Computed values

formula	symmetry	system	method	remark	m_e* [m_e]	lab value
Li2TaNbO6	R3, #146	[0001] axis strained uniaxially by -0.8%	DFT-PBE	doubtful	1.41	-
Al2PAs	R3m, #160	-	DFT-PBE	-	0.32	-
cubic elpasolite Cs2KYF6	-	-	DFT (LDA)	-	0.45	-
Sr2HfPbO6	Fm-3m, #225	pressure: 1.5 GPa	mBJ	-	0.43	-
Pb2TiSnO6	I4/m, #87	-	r2SCAN+rVV10	-	0.37	-
MgGeO3	C2/m	+2% biaxial strain in the (001) plane, other dimensions held	revPBE+D3(BJ)	-	0.35	-
wurtzite zinc telluride	-	-	DFT-PBE	-	0.08	ZnTe (cubic, F-43m): electron mass = 0.122 m_e
Mg2CdZnTe4	P1	-	DFT-PBEsol	-	0.11	-
Ga2BiAlO6	Cm, #8	-	DFT-PBEsol	-	0.81	-
Ge3Si3N8	R3	-	PBEsol+D3	-	0.37	-
platinum disulphide	-	atomically thin sheet, in-plane strain: +4%, biaxial	DFT-PBEsol	-	0.40	-
Sc2AlGaO6	Cm	+2.4% biaxial strain in the (010) plane, other dimensions held	DFT-PBE	-	0.52	-